First-principles data

| Crystal | Case | Theory | Remark | Rising-edge energy at 0.25 Mb in the O K-edge absorption spectrum [eV] | Center of mass of the O K-edge XAS spectrum between 528 and 548 eV [eV] | Location of the 1st of 4 maxima in the O K-edge absorption cross-section [eV] | Position of the 2nd of 4 oxygen K-edge absorption peaks [eV] | Oxygen K-edge NEXAFS peak position (3rd peak out of 4) [eV] | O K-edge XANES peak energy (peak 4 of 4) [eV] |
|---|---|---|---|---|---|---|---|---|---|
| amorphous InGaZnO4 quenched at 3 K/ps | O atom (neighbours Zn at 1.96 Å (which has 4 O), In at 2.04 Å (4 O), In at 2.13 Å (6 O), Zn at 2.15 Å (3 O); 2.62 Å from the defect) at an O vacancy (charge 0; the missing O was bonded to 1 In, 1 Ga and 2 Zn; nearest metals Zn at 1.7 Å, Ga at 1.8 Å, Zn at 2.3 Å, In at 2.4 Å and Zn at 2.9 Å), spectrum broadened by 1 eV, photon energies calibrated using the experimental ZnO peak | LAK with a full core hole on r2SCAN geometries | such values missed their lab check; a learned potential made the glass | 531.12 | 538.28 | 534.9 | 537.4 | 540.1 | 544.4 |